| formula | space group | case | theory | remark | result |
|---|---|---|---|---|---|
| titanium disilicide | Fddd | freestanding (001) thin film (t = 0.64 nm), 3-atomic-layer slab with an ordered overlayer of 5.1 F atoms per nm² adsorbed on its upper surface, axes chosen so that a < b < c | r2SCAN | this method missed its lab check on elements' work functions; magnetic here, unlike the bulk, perhaps spuriously | work function (mean of the top and bottom faces) 4.93 eV |
| wurtzite AlN with Sc on 50% of the cation sites, with the dopants filling adjacent basal planes in turn | - | stress-free, Al24Sc24N48 cell | HSE06 | - | lattice constant a 3.305 Å; lattice constant c 5.197 Å |
| MoO₂Cl₂ + AlH₃ → MoH(O)₂Cl + AlH₂Cl TS (ligand exchange, gas phase) | - | step 2 of 2 on the singlet surface | ωB97X-D3(BJ) | - | Mo-Cl distance (bond that the reaction breaks) 2.66 Å; Mo-Cl Mayer bond order (bond that the reaction breaks) 0.44; Al-H distance (bond that the reaction breaks) 2.15 Å; Al-H Mayer bond order (bond that the reaction breaks) 0.14; Mo-H distance (bond that the reaction forms) 1.72 Å; Mo-H Mayer bond order (bond that the reaction forms) 0.78 |
| extra N atom at an interstitial site in an Ru(0001)/a-HfO₂/Ru(0001) sandwich | - | d = 1.0 Å from the electrode's outermost plane, interface 1, 10.5×10¹³ cm^-2 | HSE06 | one site in one model; its own relaxation would lower it; run without spin; not checked against measurements | formation energy at the electrode's Fermi level (against N2 molecules) -1.38 eV |
| zincite (zinc(II) oxide) | - | Hᵢ-Cu_Zn pair, charge +1, Cs symmetry, local vibrational mode: the highest of 4, mainly a stretch of O-H | r2SCAN | - | harmonic wavenumber 3545 cm-1; harmonic wavenumber (D in place of the defect's H) 2579 cm-1; harmonic wavenumber (¹⁸O in place of ¹⁶O at an O 0.97 Å from the defect's H) 3534 cm-1 |
| SiMe3Cl adsorbed on Si(100)-(2×1), with one NH2 and one H on each dimer, and every NH2 on the same side of the row | - | adsorbed without dissociation, 0.85/nm² | r²SCAN+rVV10 | - | net Bader charge on the adsorbate 0.00 e; vacuum level shift on adsorption -0.48 eV |
| H interstitial (H_i) near the interface, nitrided SiO₂ on 4H-SiC polar faces | - | 2.1 Å into the 4H-SiC from interface 2, the C face, (000-1), of 4H-SiC against nitrided SiO2, bonded to 1 C at charge +1, bonded to 1 C at charge -1 | HISS | one site in one model; the same calculation in HSE06 missed its lab check | transition level above valence band of 4H-SiC (+1/0) 1.36 eV; transition level above valence band of 4H-SiC (0/-1) 1.96 eV |
| gas-phase H⁺ formation via e⁻ + PbH → Pb + H⁺ + 2e⁻ | - | - | r²SCAN-D4//ωB97X-D3(BJ) | not checked against measurements; an atom's spin-orbit lowering may be too small | thermochemical threshold energy at 0 K 15.55 eV |
| gaseous SnMeEt | - | name: ethyl(methyl)tin | binary-encounter-Bethe (BEB) theory on Hartree-Fock orbitals with an ωB97M-V threshold | not checked against measurements | total electron-impact ionization cross section at 8 eV 0.0598 Å²; total electron-impact ionization cross section at 10 eV 0.785 Å²; total electron-impact ionization cross section at 12 eV 1.72 Å²; total electron-impact ionization cross section at 15 eV 3.15 Å²; total electron-impact ionization cross section at 20 eV 6.30 Å²; total electron-impact ionization cross section at 30 eV 10.3 Å² |
| monoclinic HfO2 | P21/c | interstitial Ir, net spin 0 μB at charge +3 and 1 μB at charge +2 | DD-r²SCAN | a lower electronic state was found; the host also self-traps holes; such values missed their lab check | vertical emission energy if radiative (hole capture at charge +2) 0.25 eV; vertical photoionization energy (hole release from charge +3) 4.89 eV |
| the reaction Al(CH3CH(CH2)CH3)2(CH3CH(CH3)O)* → Al(CH3CH(CH2)CH3)2* + CH3CH(CH3)O* on Al-terminated γ-TiAl(110) | - | - | harmonic transition-state theory on RPBE//rev-vdW-DF2 | - | log10 of the forward rate constant in s⁻¹ (200 °C) 6.2; log10 of the forward rate constant in s⁻¹ (300 °C) 7.4; log10 of the forward rate constant in s⁻¹ (400 °C) 8.3; log10 of the backward rate constant in s⁻¹ (300 °C, per site at unit coverages) 6.5; log10 of the reaction probability per collision from the gas (300 °C) -10.4 |
| AlI₂* + NiCl₂* → AlClI₂* + NiCl* on NiAl(110) (Al/Ni termination) | - | - | harmonic transition-state theory on r²SCAN+rVV10//rev-vdW-DF2 | the same calculation in rev-vdW-DF2 missed its lab check on barriers; a pose with a barely broken bond is lower; further bonds break past the saddle | log10 of the backward rate constant in s⁻¹ (300 °C, per site at unit coverages) 7.9 |
| interstitial H in amorphous In-Zn oxide (In:Zn = 1:2) | - | Fermi level at the conduction band minimum, against ½H2 | DD-PBE0 | a learned potential made the glass; not checked against measurements; some of its traps are shallow in r2SCAN, and may ionise in a larger cell | standard deviation over sites of the formation energy (charge -1) 0.44 eV; standard deviation over sites of the formation energy (charge -1, counting only the hydride at -1) 0.38 eV |
| AlH(CH₃)F adspecies on the Al termination of Al₃Ta(110) | - | - | detailed balance with unit sticking on RPBE//rev-vdW-DF2 | the same calculation in rev-vdW-DF2 missed its lab check on binding energies | log10 of the desorption rate constant in s⁻¹ (200 °C) 3.3; log10 of the desorption rate constant in s⁻¹ (300 °C) 5.8; log10 of the desorption rate constant in s⁻¹ (400 °C) 7.5 |
| F-for-O substitution in amorphous In-Zn oxide with 2 In to every 1 Zn | - | threefold O site in the pristine host with Zn at 1.90 Å and In at 2.05 and 2.08 Å, EF = EC, ½F₂ and ½O₂ as references | DD-PBE0 | a learned potential made the glass; not checked against measurements; one site in one model; the ion has left its site, so it's more like an interstitial near a neutral vacancy; includes a lasting rearrangement of the glass | formation energy (charge -1) 0.09 eV |
| amorphous In-Ga-Zn-O (In:Ga:Zn = 3:1:2) | - | In atom (neighbours O at 2.09, 2.13, 2.30 and 2.34 Å; H at 1.74 Å; nearest metal Ga at 3.07 Å; 1.74 Å from the defect) at interstitial H (charge -1; as H on metal; nearest metals In at 1.7 Å, Ga at 2.9 Å, In at 3.0 Å, In at 3.4 Å and In at 3.4 Å) | HSE06 on r²SCAN geometries | such values missed their lab check, which had only other elements; a learned potential made the glass; usually not the lowest form at this charge; the sign means little, as η is near 1 | quadrupole coupling C_Q of ¹¹⁵In 438 MHz; field-gradient asymmetry η 0.91 |
| Rh/1T-HfS₂ monolayer with one upper-face S monovacancy (one Rh atom, no substrate) | - | adsorbed from above, 47-atom sheet supercell | r²SCAN+rVV10 | - | highest filled level relative to the vacuum (on the atom's side) -6.59 eV; lowest empty level relative to the vacuum (on the atom's side) -6.04 eV |
| 4H-carborundum | - | Ca_Si center, 4H structure, k site of the Si sublattice, defect charge -2, 1e20 defects per cm³, phonon-carrier scattering excluded | HSE06 (partly with r²SCAN force constants) + T-matrix and Boltzmann transport | the same calculation in r2SCAN missed its lab check on dopants that give free carriers; from a small supercell, whose images affect the defect strongly | mean phonon-defect scattering rate from the mass change alone (2 THz) 0.013 ns⁻¹; mean phonon-defect scattering rate from the mass change alone (3 THz) 0.074 ns⁻¹; mean phonon-defect scattering rate from the mass change alone (4 THz) 0.27 ns⁻¹; mean phonon-defect scattering rate from the mass change alone (6 THz) 2.1 ns⁻¹; mean phonon-defect scattering rate from the mass change alone (8 THz) 17 ns⁻¹; mean phonon-defect scattering rate from the mass change alone (12 THz) 19 ns⁻¹ |
| alpha-Al2O3 | R-3c | vacancy of Al, net spin 2 μB at charge +1 and 3 μB at charge 0, in a metastable form at charge 0 | r2SCAN | the spin is unsure; a lower electronic state was found; one vibration describes it poorly; one charge would lose its carrier to a band; such values missed their lab check | effective phonon energy (charge +1, along the +1/0 configuration coordinate) 85 meV; Huang Rhys factor (charge 0, from the geometry of charge +1) 83; effective phonon energy (charge 0, along the +1/0 configuration coordinate) 49 meV; emission width at 0 K (electron capture at charge +1) 1.27 eV |
| monoclinic zirconium oxide | - | Nᵢ center | r²SCAN with HSE06 band edges | a lower state may be missing; a further charge may be stable | highest stable charge 3 e |
| the second transition state in the aqueous cleavage of the Ti-O bond of Ti(OH)3-OTi(OH)3 (a cluster model of TiO2) by HF | - | 3 further explicit waters, etchant at 1 mol/L, a path on which the metal first binds the new group; at this point: 3 H transfers | B3LYP-D4/C-PCM | - | Ti-O distance (bond to the leaving group) 1.898 Å; magnitude of the imaginary frequency 594 cm-1 |
| low-cristobalite SiO₂(101) carrying 4.9 single silanol (≡Si–OH) sites per nm² | - | etch step (*O)3Si(CH3) + H(g) → (*O)3Si(CH2•) + H2(g) (H• taking H), 1.63 nm² surface cell | r²SCAN+rVV10 | charges from the smooth valence density | Bader charge of the reacting C atom at the transition state -0.81 e |
| reaction Ti(CH3CH(CH3)O)2* → Ti(CH3CH(CH3)O)* + CH3CH(CH3)O* on N/Ti-terminated TiN(100) | - | - | r²SCAN+rVV10//rev-vdW-DF2 | this method puts whole depositions too far uphill | reaction energy (each species adsorbed separately) 1.73 eV |
| amorphous InGaZnO4 of low density (4.75 g/cm³) | - | O atom (neighbours Ga at 1.87 Å (which has 4 O), In at 2.11 Å (4 O), In at 2.12 Å (5 O); 3.29 Å from the defect) at an O vacancy (charge 0; the missing O was bonded to 3 In and 1 Ga; nearest metals In at 1.6 Å, In at 2.2 Å, In at 2.5 Å, Ga at 2.6 Å and Zn at 3.4 Å) | r2SCAN | not checked against measurements; a learned potential made the glass; with the core hole its sign may differ | initial-state O 1s binding-energy shift (relative to its element's mean in the defect-free film) -0.15 eV; initial-state O 1s binding-energy shift (relative to the same atom without the defect) -0.55 eV |